r2SCAN on HSE06 geometries run on zinc-blende gallium monoarsenide (F-43m, No. 216), Ga–O complex (Ga_As–O_As), charge 0, spin 1/2, about C1 symmetry, nucleus: As with 4 Ga at 2.44 to 2.60 Å, 3.8 Å from the atom with the most spin finished: ⁷⁵As NQCC = -16.6 MHz, Voronoi atomic spin population ρ = 0.026 electrons